Si(001)-(2×1) with no spectator adsorbates around the reaction site, reaction CH2CH(CH3)2* → H* + CH2C(CH3)2(g) (β-hydride elimination; the group's β H atom goes to a surface Si atom that is two bonds from its site) at the two atoms of one dimer (Si-CH2CH(CH3)2 and Si-H), 2.36 nm² cell | RPBE//r2SCAN+rVV10 (remark: not checked against measurements; a state with two lone dangling bonds may have a lower, spin-polarized form) | Ea: 1.25 eV | reverse barrier height with respect to the products in their adsorbed state: 0.35 eV | overall barrier height, largest energy difference between any state and a later, higher one, counting desorption: 1.25 eV
β-Si₃N₄(0001) terminated with 6.0 NH₂ and 6.0 NH groups per nm², reaction N-SiHCl2* + NH3 → N-SiHCl(NH2)* + HCl (co-reactant's ligand exchange; following N-H* + SiHCl3 → N-SiHCl2* + HCl; the grafted Si is bonded to one NH of the surface), 1.50 nm² cell | ωB97M-V//r2SCAN+rVV10 (remark: r2SCAN+rVV10 missed its lab check on barriers) | surface reaction barrier from the adsorbed reactant, E_act: 0.54 eV | saddle-point energy relative to the separated reactants: 0.17 eV | overall barrier height, largest energy difference between any state and a later, higher one, counting desorption: 0.82 eV
Cu(100), with half a layer of Cl in fourfold hollows (c(2×2)), reaction SiMe3(NMe2) → C5H14NSi* + H* (by C-H scission, on the surface's metal atoms; SiMe3(NMe2) = (dimethylamino)trimethylsilane), 1.01 nm² cell | RPBE//r2SCAN+rVV10 (remark: r2SCAN+rVV10 missed its lab check on barriers) | ETS − EIS, with the adsorbed state as initial state (IS): 2.10 eV | ETS − E(separated reactants): 2.44 eV
otherwise H-passivated Si(001)-2×1 surface, reaction SnH4(g) → SnH3* + H* (dissociative adsorption) at the two atoms of one dimer (bare Ge and bare Ge), 2.36 nm² cell | RPBE//r2SCAN+rVV10 (remark: r2SCAN+rVV10 missed its lab check on barriers) | surface reaction barrier from the adsorbed reactant, E_act: 0.21 eV | saddle-point energy relative to the separated reactants: 0.18 eV | reverse barrier: 1.62 eV
α-quartz SiO2(0001) with 9.7 geminal silanols per nm², etch step (*O)2SiF2 + HF(g) → (*O)SiF3 + *OH (HF breaking the Si-O back bond, with a neighbouring group of the surface as the proton's relay), 1.44 nm² cell | ωB97M-V//r2SCAN+rVV10 with a CCSD(T) cluster correction (remark: r2SCAN+rVV10 missed its lab check on barriers; a higher saddle may lie on the way; the saddle covers only a later part of the step) | forward activation barrier starting from the adsorbed reactant: 1.19 eV | transition-state energy vs. reactants at infinite separation: 0.74 eV
amorphous Al₂O₃ film surface with an areal OH density of 7.2/nm², reaction OH* + HCOOH → O2CH* + H2O, 1.11 nm² cell | ωB97M-V//r2SCAN+rVV10 (remark: r2SCAN+rVV10 missed its lab check on barriers; includes a surface proton's move; one patch of a glass that a learned potential made; the slab has a lower form) | ETS − EIS, with the adsorbed state as initial state (IS): 0.07 eV
anatase TiO₂(001) hydroxylated to 4.7 terminal OH per nm², etch step HCl(g) → Cl (on 1 Ti) + H (on 1 O) (HCl splitting its H-Cl bond, starting over Ti and O), 1.28 nm² cell | ωB97M-V//r2SCAN+rVV10 (remark: not checked against measurements) | forward activation barrier starting from the adsorbed reactant: 0.35 eV | transition-state energy vs. reactants at infinite separation: 0.08 eV | reverse barrier: 0.51 eV | effective activation energy Ea,eff (largest uphill climb from any state to a later one): 0.35 eV
Nb(110) with its terrace covered by 0.8 F per nm², etch step *NbOF2 + *F → NbOF3(g) (the Nb is an adatom, and takes F from the terrace), 1.23 nm² cell | RPBE//r2SCAN+rVV10 (remark: not checked against measurements; its electronic state is in doubt; the saddle may be that of another motion) | Ea: 0.48 eV | maximum energy climb along the path through desorption, from any state to a later one: 1.82 eV
amorphous InGaZnO4 with 6.9 OH per nm², reaction O-[C3H9Si]* + Ru(EtCp)2 → O-Ru(EtCp)* + [C3H9Si]EtCp (Ru(EtCp)2 = bis(ethylcyclopentadienyl)ruthenium) at a full inhibitor layer of (dimethylamino)trimethylsilane (bound by SiMe3(NMe2) + H* → SiC3H9* + C2H7N; 3.4 per nm²), 1.16 nm² cell | optB88-vdW//r2SCAN+rVV10 (remark: not checked against measurements; crowded by its periodic images; from a constrained structure, not a true saddle; one patch of a glass that a learned potential made; the slab has a lower form) | ETS − EIS, with the adsorbed state as initial state (IS): 6.15 eV
stepped 4H-SiC(0001̄) surface with bilayer steps, H-terminated except at the reaction site, reaction CH3* + H* → CH2* + H2(g) (elimination from an adsorbed fragment; the group's H leaves with the other site's H, and its C atom bonds to that site) at an atom of a step's edge and the lower terrace's nearest (Si-CH3 and C-H), 2.62 nm² cell | HSE06-D3(BJ)//r2SCAN+rVV10 (remark: not checked against measurements) | Ea: 4.62 eV | reverse barrier height with respect to the products in their adsorbed state: 2.03 eV
hydroxylated m-HfO₂(1̄11) with 2.3 terminal and 2.3 bridging OH groups per nm², reaction O-H* + TaCl5 → O-TaCl4* + HCl (first ligand exchange), 1.31 nm² cell | ωB97M-V//r2SCAN+rVV10 (remark: r2SCAN+rVV10 missed its lab check on barriers; other bonds change too; the saddle may be that of another motion) | surface reaction barrier from the adsorbed reactant, E_act: 1.18 eV | saddle-point energy relative to the separated reactants: -2.07 eV | barrier for the back reaction out of an intermediate: 0.20 eV | overall barrier height, largest energy difference between any state and a later, higher one, counting desorption: 1.81 eV